Within r2SCAN+rVV10, Pbcn W2C(010) on Pm-3m RuAl(110) is found to have a work of separation of 4.84 J/m², a shortest distance across of 2.05 Å and a contact potential of -0.16 eV.

Fm-3m Rh(110) on P3121 Te(10-10) was studied in r2SCAN+rVV10, where its shortest distance across equals 2.50 Å and its interface dipole equals 0.09 eV.

Within r2SCAN meta-GGA, the amorphous-SiO₂/mostly crystalline HfO₂ interface with a layer of radium oxide (remark: a learned potential made the glass) is found to have a threshold shift of -1.057 V, an added thickness of 3.663 Å and an energy per cation from its crystalline oxide of -1.323 eV.

Bi in place of Ge or Si at the interface of Ge on Si(110) (1.59×10¹⁴ per cm²) was studied in HSE06 hybrid DFT, where its energy relative to the main interface site (in place of Si, in the interior of Si) equals 0.02 eV, its energy relative to the main interface site (in place of Ge, in the first atomic layer of Ge) equals 0.04 eV, its energy relative to the main interface site (in place of Ge, in the second atomic layer of Ge) equals 0.00 eV and its energy relative to the main interface site (in place of Ge, in the interior of Ge) equals -0.03 eV.

the zinc blende-type BN(110)/Mo(110) interface was studied in r2SCAN+rVV10 (remark: this method failed its lab check), where its work of separation equals 2.59 J/m², its work of adhesion (at most twice the metal's surface energy) equals 2.59 J/m² and its contact angle equals 103 degrees.

P6₃/m Ti₃Se₄(101̄0) on top of Fm3̄m AgBr(110) was studied in r2SCAN+rVV10 with HSE06 band edges (remark: this method failed a lab check: a barrier's change between two metals on one substrate), where its electron barrier equals 0.26 eV and its hole barrier equals 1.68 eV.

Within r2SCAN+rVV10, an I4/mmm SrGa₄(103)/Pmc2₁ AlInN₂(110) [wurtzite (10-10)] junction is found to have a shortest distance across of 1.97 Å and an interface dipole of 0.15 eV.

I4/mmm Mn2Au(001) on Fm-3m MgO(100) was studied in r2SCAN+rVV10, where its shortest distance across equals 2.84 Å and its interface dipole equals 1.34 eV.

the Si₀.₉Al₀.₁O₁.₉₅/GaN insulator-semiconductor interface was studied in r2SCAN meta-GGA (remark: a learned potential made the glass), where its insulator density equals 2.259 g/cm³ and its insulator's optical permittivity equals 2.162.

Within r2SCAN meta-GGA, the TaS₂/ZnS(001) metal-semiconductor junction is found to have an interface energy of 0.68 J/m².

the YRh/Si(111) metal-semiconductor junction was studied in r2SCAN with HSE06 band edges (remark: this method failed its lab check), where its electron barrier equals 0.26 eV and its hole barrier equals 0.86 eV.

an I4₁/a ZrGeO₄(001)/R3̄c Cr₂O₃(101̄1) junction was studied in r2SCAN+rVV10, where its work of separation equals 1.81 J/m², its shortest distance across equals 1.92 Å and its interface dipole equals -0.01 eV.

Pm3̄m YbHg(111) on top of C2/m MnPS₃(001) was studied in r2SCAN+rVV10 with HSE06 band edges (remark: this method failed a lab check: a barrier's change between two metals on one substrate), where its electron barrier equals 0.55 eV and its hole barrier equals 2.44 eV.

a Fd3̄m SrPd₂(111)/P3̄m1 HfSe₂(0001) junction was studied in r2SCAN+rVV10 (remark: this method failed a lab check: work of separation), where its work of separation equals 1.24 J/m².

the Pnma CaTiO₃(100)/Fm3̄m PbSe(110) interface was studied in r2SCAN+rVV10 with HSE06 band edges, where its valence offset (film less substrate) equals -3.13 eV.

Within r2SCAN+rVV10 with HSE06 band edges, the R3̄m YOF(0001)/R3̄m SnSb₂Te₄(0001) interface is found to have a valence offset (film less substrate) of -2.74 eV and a conduction offset (film less substrate) of 3.70 eV.

the GaN(112̄0)/Bi(0001) interface was studied in r2SCAN+rVV10 (remark: this method failed its lab check), where its work of separation equals 0.59 J/m², its work of adhesion (at most twice the metal's surface energy) equals 0.59 J/m² and its contact angle equals 27 degrees.

a Fm3̄m TaN(100)/R3̄m Bi(0001) junction was studied in r2SCAN+rVV10, where its work of separation equals 0.84 J/m², its shortest distance across equals 2.93 Å and its contact potential equals -1.06 eV.

the Gd₅Si₃/Si(111) metal-semiconductor junction, with segregated B was studied in r2SCAN meta-GGA, where its interface energy equals 0.09 J/m².

a film of crystalline Nb₃TaN₄ on ZrO₂, interfacial oxygen 4.5 nm⁻² was studied in r2SCAN meta-GGA (remark: a learned potential made the glass; this method failed its lab check), where its effective work function equals 4.480 eV.

a P6₃/mmc Zr₂N₂S(0001)/F4̄3m GaN(110) junction was studied in r2SCAN+rVV10, where its work of separation equals 1.92 J/m², its shortest distance across equals 1.95 Å and its interface dipole equals -0.15 eV.

Within r2SCAN+rVV10, Pt3Sn(111) on BaO(001) (rock salt structure) is found to have a spacing of 2.48 Å.

Within r2SCAN meta-GGA, the Si₀.₅Ge₀.₅/Ge(001) heterojunction with an interfacial Ge or Si atom replaced by Sb (2D concentration of 1.55×10¹⁴ atoms per cm²) (remark: the alloy is an ordered stand-in) is found to have an energy relative to the main interface site (in place of Ge, in the second atomic layer of Si0.5Ge0.5) of 0.00 eV, an energy relative to the main interface site (in place of Si, in the second atomic layer of Si0.5Ge0.5) of 0.07 eV, an energy relative to the main interface site (in place of Si, in the interior of Si0.5Ge0.5) of -0.02 eV and an energy relative to the main interface site (in place of Ge, in the interior of Si0.5Ge0.5) of -0.07 eV.

Experiment gives Al on Al2O3 a Schottky barrier for electrons of 1.49 eV (film, glow-discharge-grown oxide in Al-Al2O3-Al junction, lower-barrier interface, photoemission). the corundum-type Al₂O₃(112̄0)/Al(111) interface was studied in r2SCAN+rVV10 with HSE06 band edges, where its electron barrier equals 2.72 eV.

Within r2SCAN+rVV10, a Fm3̄m HoAs(100)/Fddd RuGa₂(010) junction is found to have a shortest distance across of 2.37 Å and an interface dipole of -0.94 eV.

Within r2SCAN with hybrid band edges, the Mg₂Nb₂O₇/GaAs insulator-semiconductor interface (remark: a learned potential made the glass; this method failed its lab check) is found to have an electron barrier of 1.038 eV and a hole barrier of 3.412 eV.

the Al₀.₁₂₅In₀.₈₇₅As/InP interface on a (001) InP substrate was studied in HSE06+SOC, where its electron barrier from the first layer into the second equals 0.295 eV, its hole barrier from the first layer into the second equals 0.490 eV, its calculated first layer's gap equals 0.600 eV and its calculated second layer's gap equals 1.384 eV.

the NbGa₃/ZnSe(001) metal-semiconductor junction was studied in r2SCAN meta-GGA, where its interface energy equals 1.08 J/m².

the Sc₂O₃(110)/Ir(111) interface was studied in r2SCAN+rVV10, where its spacing equals 1.97 Å.

the F4̄3m InP(100)/P2₁2₁2₁ BaGeO₃(001) interface was studied in r2SCAN+rVV10 with HSE06 band edges, where its valence offset (film less substrate) equals 3.01 eV and its conduction offset (film less substrate) equals -1.12 eV.

Within r2SCAN with HSE06 band edges, Ti2AlC on InP(110) (remark: this method failed a lab check: a barrier's change between two contacts on one III–V crystal; this method failed a lab check: a barrier's change between two nitrides or other such compounds on Si or Ge) is found to have an electron barrier of 0.16 eV and a hole barrier of 1.18 eV.

a film of V₃Cr on ZrO₂ was studied in r2SCAN meta-GGA (remark: a learned potential made the glass), where its work function of the parted electrode equals 3.920 eV and its unrelaxed work of separation equals 3.426 J/m².